First-principles data

r2SCAN+rVV10 predicts that Ba5BiSbO2 (P4/mmm) has an electron mass (in the ab plane) of 0.49 m_e and an electron mass (along c) of 0.14 m_e.
r2SCAN+rVV10 gives SrAu2Bi3 intermetallic (C2/m, monoclinic) a mean Bader charge (Sr) of 1.39 e, a mean Bader charge (Au) of -0.85 e and a mean Bader charge (Bi) of 0.10 e.
r2SCAN predicts that the thorium silver phosphide ThAg2P2 (P-3m1, trigonal) has an electrons per atom (filled shells, Th 6d) of 2.6, an electrons per atom (filled shells, Th 5f) of 0.6, a band centre from the valence band top (filled shells, Th 5f) of -1.52 eV, an electrons per atom (filled shells, Ag 4d) of 9.8, a band centre from the valence band top (filled shells, Ag 4d) of -4.55 eV and an electrons per atom (filled shells, P 3p) of 4.0.
r2SCAN gives the barium strontium lead oxide BaSrPbO4 (Cmcm, orthorhombic) a volume of 17.0 Å³ per atom.
r2SCAN predicts that the lanthanum aluminum oxide La4Al2O9 (P2_1/c, monoclinic) has an electrons per atom (filled shells, O 2p) of 4.9 and a band centre from the valence band top (filled shells, O 2p) of -1.33 eV.
r2SCAN predicts that YAg2 (Imma) has an absorption of a small sphere in water (400 to 700 nm) of 33 μm²/μm³ and an absorption of a small sphere in water (700 to 1350 nm) of 3.8 μm²/μm³.
r2SCAN gives Ba6Mg5Ag intermetallic (Cmmm, orthorhombic) a permittivity at 633 nm (ε1) of 0.51 and a permittivity at 633 nm (ε2) of 11.
r2SCAN+rVV10 predicts that the copper telluride CuTe2 (P-3m1, trigonal) has a states at the Fermi level of 0.50 per eV per atom.